formula & space group & method & remark & result \\
\hline
tetragonal MgMn(SeO₄)₂ & No. 119 & r2SCAN+U & - & net magnetization 0.00 μB per atom \\
Ca2Mg2In2N & I41/amd & r2SCAN & - & real part of the relative permittivity at 633 nm 1.3; ε″(633 nm) 29 \\
tetragonal BaPtZn₂Sn & No. 107 & r2SCAN & - & per-atom electron population of the occupied Sn(5s) states 1.7; mean energy of the filled tin 5s states measured from the Fermi level -7.30 eV; per-atom electron population of the occupied Sn(5p) states 3.7; mean energy of the filled tin 5p states measured from the Fermi level -2.38 eV \\
tetragonal La₂NiAgC & No. 123 & r2SCAN & - & E_f -0.28 eV/atom \\
Sc4Pt3In & P4/mmm & r2SCAN & - & R at λ = 450 nm 27 %; R at λ = 550 nm 32 %; R at λ = 633 nm 49 %; R at λ = 650 nm 52 % \\
Rb3Np3VS8 & R-3m & r2SCAN+rVV10 & - & V-projected spin moment magnitude from a calculation with spin-orbit coupling 2.29 Bohr magnetons; net spin moment with SOC 12.60 μB per formula unit \\
hexagonal Mg₂Ni₃O₈ & No. 186 & r2SCAN+U & - & calculated band gap 0.75 eV \\
orthorhombic Rb₂BiF₅ & No. 62 & r2SCAN & - & mean Bader charge on rubidium atoms 0.91 e; mean Bader charge on bismuth atoms 2.23 e; mean Bader charge on fluorine atoms -0.81 e \\
tetragonal Ti₄Nb₃In & No. 123 & r2SCAN & - & unscreened free-carrier plasma energy ħω_p 3.17 eV; smallest principal value of unscreened ħω_p 3.10 eV; lowest bulk plasmon energy 18.17 eV; −ε_1/ε_2 at 633 nm 0.30; solar absorptivity of the opaque material 36 %; T_vis of a 10 nm film 25 % \\
orthorhombic CsClO₂ & No. 63 & r2SCAN & - & energy above the hull (EAH) 358 meV per atom; cohesive energy of the solid 2.70 eV/atom; ρ_calc 3.60 g/cm³ \\
Mo2AsP & Imm2 & r2SCAN & metallic, and in good metals electrons carry most of the heat & Wiedemann–Franz estimate of κ_e at T = 300 K 21 W m⁻¹ K⁻¹; Pugh's ductility index (B/G) 2.01; speed of sound (longitudinal) 6.61 km/s; transverse acoustic velocity 3.62 km/s; average sound velocity 4.03 km/s; Debye temperature 483 K; glass limit of κ_lat 1.2 W m⁻¹ K⁻¹ \\
Ca4Rh7Sb6 & Im-3m & r2SCAN & - & PDOS(E_F) of calcium 3d orbitals per eV per atom of Ca 0.19; PDOS(E_F) of rhodium 4d orbitals per eV per atom of Rh 0.48; PDOS(E_F) of antimony 5s orbitals per eV per atom of Sb 0.057; PDOS(E_F) of antimony 5p orbitals per eV per atom of Sb 0.26 \\
C9H8Cl2O & P21/c & r2SCAN+rVV10 & - & per-atom electron population of the occupied Cl(3p) states 5.1; occupied Cl 3p band center relative to the valence band maximum -2.52 eV \\
tetragonal BaSrCa₂Pt & No. 123 & r2SCAN & - & ratio of absorption cross-section to particle volume for a small sphere suspended in water at wavelengths of 400 to 700 nm 37 μm²/μm³; ratio of absorption cross-section to particle volume for a small sphere suspended in water at wavelengths of 700 to 1350 nm 8.6 μm²/μm³ \\
In5Cl4F3 & C2/m & r2SCAN+rVV10 & - & effective mass of electrons along the crystallographic b axis 0.45 m0; effective mass of electrons at an angle of 3° to the crystallographic a axis 0.55 m0; electron effective mass m_e* at 3° from the (001) normal 0.64 m0 \\
monoclinic Sc₂OI₃ & No. 12 & r2SCAN+rVV10 & - & principal EFG component V_zz at the O site 0.31 ×10²¹ V/m²; η_Q(O) 0.74; absolute value of the nuclear quadrupole coupling constant of oxygen 0.191 MHz; highest zero-field quadrupole resonance frequency of the O nuclei 0.053 MHz \\